SrCaBN2Cl (R3m); r2SCAN meta-GGA; enthalpy of formation -1.72 eV/atom
Li3InSb2 (I-42d); r2SCAN+rVV10; net magnetization 0.00 Bohr magnetons per atom
magnesium zinc beryllium selenide (Mg₂ZnBeSe₄) (I4̄); r2SCAN meta-GGA; net magnetization 0.00 Bohr magnetons per atom
C1 Hf3 N4 Y2 (R3̄m); r2SCAN meta-GGA; net magnetization 0.00 Bohr magnetons per atom
As1 S3 Sc1 (Pnma), (001) surface plane; r2SCAN meta-GGA; E_surf 0.06 J m-2
Al2 Ba2 Be1 O12 Si3 (R3), fluorine dopant on an oxygen site; the study of a defect in HSE06 (on r2SCAN's structures); dopant donor ionisation energy from the conduction-band edge calculated with HSE06 1.41 eV; defect acceptor ionization energy EA − EV calculated with HSE06 4.74 eV; depth of the deepest CTL from the closest band edge (HSE06 hybrid functional) 1.41 eV
HfZrO4 (I-4m2), O vacancy; the study of a defect (r2SCAN, against HSE06's band edges); E_f(V_O) at EF = E_VBM + Eg/2 in the O-poor limit -0.88 eV
Al8 C3 N4 (Cm); r2SCANh; calculated energy band gap 2.42 eV
hafnium iron hydride (Hf₂FeH₂) (I4/mmm); r2SCAN meta-GGA; theoretical density 12.12 g/cm^3; formation energy ΔEcp relative to the most competing phases 52 meV/atom; N(EF) 0.13 per eV per atom
YAuO2 (R-3m); r2SCAN meta-GGA; enthalpy of formation -2.44 eV/atom
Bi2 O1 S2 (P4/nmm); rev-vdW-DF2; theoretical density 7.51 g/cm^3; formation energy ΔEcp relative to the most competing phases -7 meV/atom
Ti2BN (Cmcm), (010) surface; r2SCAN meta-GGA; E_surf 1.45 J m-2